Calculations on a Mg_Ge center in germanium-I (at the measured lattice, charge -1, spin 1/2, about Cs symmetry, nucleus: Ge with 3 Ge at 2.42 to 2.44 Å and 1 Mg at 2.51 Å, 4.17 Å from the atom with the most spin, mean of 2 alike) with HSE06 hybrid DFT (remark: not fully relaxed; probably depends on the cell's size; sensitive to the k-mesh; the isotropic part lacks core polarization) yield a principal HFCC A(⁷³Ge), smallest in magnitude of -3.11 MHz, a ⁷³Ge principal hyperfine coupling constant of intermediate magnitude of -3.34 MHz and a principal ⁷³Ge HFCC of greatest magnitude of -9.50 MHz.